| Crystal | System | Functional | Remark | Distance from the sheet's mid-plane [Å] | Bader charge of Xe [e] | Shortest distance from the guest Xe to the sheet's C [Å] | Widening of the opening (mean in-plane move of the nearest atoms away from the guest) [Å] | Largest displacement of an atom of the sheet [Å] | Deformation energy of the sheet [eV] |
|---|---|---|---|---|---|---|---|---|---|
| one xenon atom on suspended defect-free graphene | at the transition state for passing through | r2SCAN+rVV10 | bonds of the sheet break open | 0.46 | 0.78 | 2.04 | 0.15 | 2.87 | 16.07 |